hexagonal Mn1 Mo3 O8 Zn1 (P6₃mc, #186) was studied in r2SCAN+U, where its heat of formation equals -1.89 eV atom⁻¹. Within r2SCAN, the (001) surface of scheelite-type YAsO4 (I41/a) is found to have an E_vac − E_VBM of 7.68 eV. monoclinic F6 Rb3 Sb1 (P2₁/c, #14) was studied in r2SCAN+rVV10, where its heat of formation equals -2.79 eV atom⁻¹. orthorhombic Br4 Cl6 Cs4 Mg3 (Cmce, #64) (temperature: 300) was studied in Boltzmann equation in r2SCAN, where its r²SCAN-calculated mean κph at room temperature equals 0.35 W/m·K, its minimum over directions of the lattice thermal conductivity κl at room temperature from r2SCAN Boltzmann transport equals 0.27 W/m·K, its ratio of largest to smallest principal lattice thermal conductivity at room temperature from the phonon Boltzmann equation at the r²SCAN level equals 1.50, its r2SCAN BTE mode-averaged phonon linewidth normalized by frequency at room temperature equals 6.90 % and its proportion of κL due to wave-like phonon tunnelling at room temperature (Boltzmann equation, r2SCAN) equals 47.81 %. triclinic As4 B2 Ge1 O13 Si1 (P1, #1) was studied in HSE06, where its magnetic moment equals 0.00 μB/atom. Within r2SCAN, tetragonal Ag1 Au1 Be1 Si1 Te4 (I4̄, #82) (temperature: 300) is found to have a highest principal lattice thermal conductivity (LTC) at room temperature from an r2SCAN phonon BTE calculation of 0.59 W/m·K, an average lattice thermal conductivity κL at room temperature without isotope scattering (Boltzmann transport equation, r2SCAN) of 0.54 W/m·K, a 4-phonon to total scattering rate ratio for heat-carrying modes (phonon BTE, r2SCAN, 300 K) of 30.3 %, a κ-weighted median phonon MFP (r2SCAN, BTE, 300 K) of 11.4 nm, a BTE-calculated LTC along the a axis at room temperature using r2SCAN of 0.59 W/m·K and a b-axis lattice thermal conductivity at room temperature from the Boltzmann transport equation with r2SCAN of 0.59 W/m·K. Within r2SCAN, cubic La1 Pd3 Se4 (Pm3̄n, #223) is found to have a crystal density of 7.25 g/cm³, an energy above the convex hull of competing phases of -10 meV per atom, an atomization energy per atom of 4.29 eV atom⁻¹ and an electronic density of states at the Fermi level N(EF) of 0.41 per eV per atom. Within r2SCANh, cubic Ir1 Li1 Sn1 Zr1 (F4̄3m, #216) is found to have a magnetic moment of 0.00 μB/atom. SiTe2 (Fdd2) (temperature: 300) was studied in Boltzmann equation in r2SCAN, where its isotropic average of the lattice thermal conductivity tensor at room temperature (Boltzmann transport, r2SCAN meta-GGA) equals 0.34 W/m·K, its minimum over directions of the lattice thermal conductivity κl at room temperature from r2SCAN Boltzmann transport equals 0.20 W/m·K, its ratio of largest to smallest principal lattice thermal conductivity at room temperature from the phonon Boltzmann equation at the r²SCAN level equals 2.15, its r2SCAN BTE mode-averaged phonon linewidth normalized by frequency at room temperature equals 3.80 % and its proportion of κL due to wave-like phonon tunnelling at room temperature (Boltzmann equation, r2SCAN) equals 33.00 %. Experimentally, ZnF2 (rutile, P42/mnm) has a shear modulus of 39.33 GPa (298 K, Hill average of single-crystal constants, ultrasonic pulse). cubic zinc fluoride (Pa3̄, #205) was studied in r2SCAN, where its modulus of rigidity equals 49 GPa and its modulus of elasticity in tension equals 130 GPa. Ru2TiSi (Fm-3m) was studied in Boltzmann equation in r2SCAN, where its proportion of κL due to wave-like phonon tunnelling at room temperature (Boltzmann equation, r2SCAN) equals 1.00 %, its ratio of largest to smallest principal lattice thermal conductivity at room temperature from the phonon Boltzmann equation at the r²SCAN level equals 1.00, its minimum over directions of the lattice thermal conductivity κl at room temperature from r2SCAN Boltzmann transport equals 33.27 W/m·K, its r2SCAN BTE mode-averaged phonon linewidth normalized by frequency at room temperature equals 0.30 % and its isotropic average of the lattice thermal conductivity tensor at room temperature (Boltzmann transport, r2SCAN meta-GGA) equals 33.27 W/m·K. Within Boltzmann equation in r2SCAN+U, MoO(OH) (Pmn21) (temperature: 300) (remark: without scattering by spins) is found to have a κl,avg at room temperature from r²SCAN+U of 36.3 W/m·K, a κ_lat along the lowest-conductivity axis (T = 300 K, BTE, r²SCAN+U) of 34.38 W/m·K and a ratio of κph along the most conductive direction to that along the least conductive (300 K, Boltzmann equation, r²SCAN+U) of 1.12.